orthorhombic B1 Ca2 H1 N2 [#62], conduction-band electrons | r2SCAN + spin-orbit coupling | peak τ-scaled power factor σS²/τ at 300 K: 10 ×10¹⁰ W/(m K² s) | peak τ-scaled power factor σS²/τ at 600 K: 24 ×10¹⁰ W/(m K² s) | peak τ-scaled power factor σS²/τ at 900 K: 34 ×10¹⁰ W/(m K² s)
VMoO5 [Cm] | r2SCAN+U and HSE06 | highest electromechanical coupling k² in the thickness-shear mode: 7.4 % | maximum effective transverse piezoelectric coefficient e<sub>31</sub>,f: 1.20 C m⁻² | maximum piezoelectric energy-harvesting figure of merit (FOM): 8.7 GPa
Sr3Ca5Te8 [R-3m] | r2SCAN+rVV10 | energy above the convex hull: 9 meV atom⁻¹ | cohesive energy: 4.27 eV/atom | theoretical density: 4.55 g/cm3 | ΔH<sub>f</sub> (incl. SOC): -1.952 eV/atom
Zr2Ni2AlBi [I-42d], holes | HSE06 + spin-orbit coupling | thermopower at 300 K for a doping level of 1e+18 cm⁻³: 657 μV K⁻¹ | thermopower at 300 K for a doping level of 1e+19 cm⁻³: 460 μV K⁻¹ | thermopower at 300 K for a doping level of 1e+20 cm⁻³: 269 μV K⁻¹ | thermopower at 300 K for a doping level of 1e+21 cm⁻³: 116 μV K⁻¹
monoclinic Cu1 Ni1 O2 [#12] | r2SCAN+U and HSE06 | static k value: 10.2
Sr3AgPtO6 [R-3c] | r2SCAN | nearest-neighbour bond length d(Pt–O): 2.01 Å | nearest-neighbour bond length d(Ag–O): 2.41 Å | nearest-neighbour bond length d(Sr–O): 2.55 Å
alpha-NbO(PO<sub>4</sub>) | r2SCAN | dimensionless Fröhlich coupling strength for electrons: 3.47 | E<sub>b</sub> (electron polaron): 339 meV | polaron effective mass m*<sub>p</sub> (electron): 6.2 m₀ | ⟨ħω_LO⟩: 93 meV
tetragonal Cu2 S4 W1 [#111], temp. 300 K | r2SCAN+rVV10 | lattice thermal conductivity along the a axis within a single 100 nm grain: 6.3 W/(m K) | b-axis lattice thermal conductivity of a single 100 nm grain: 6.3 W/(m K) | phonon thermal conductivity in the c direction inside one 100 nm grain: 0.95 W/(m K)